{"formula": "H/Si(001)-(2×1)", "case": "band of the Si-B stretch of BH2 bonded to two Si (mixed with the wag of BH2 bonded to two Si; motion of the slab's own bonds; the higher in wavenumber of 2 such; one mode per cell) at the reacting site after the step BH3(g) + H* → BH2* + H2(g) (at a surface Si atom), A_cell = 2.4 nm²", "xc": "r2SCAN+rVV10", "remark": "the product may have lower forms", "harmonic wavenumber [cm-1]": 674, "harmonic wavenumber with D in place of H [cm-1]": 555}